short-circuited CoAl/PbTiO3/CoAl (001) heterostructure with Co-terminated CoAl and with PbTiO3 in the tetragonal P4mm phase, 16 cation planes thick, ending in TiO2 below and PbO above, CsCl-type CoAl strained to fit the film, abrupt single-domain model, polarized toward the top interface, planes counted from the interface that the polarization points away from by r²SCAN+rVV10 (remark: not checked against measurements) → LDOS at EF (cation plane 13) 0.045 per eV per cation, LDOS at EF (cation plane 14) 0.027 per eV per cation, LDOS at EF (cation plane 15) 0.43 per eV per cation, LDOS at EF (cation plane 16) 0.45 per eV per cation